Mg2CdTe3 [Cc], V on Mg's site, site 4a at 0 0.08 0; r²SCAN+rVV10 with HSE06 band edges; emission linewidth at room temperature for electron capture by the +1 charge state: 0.30 eV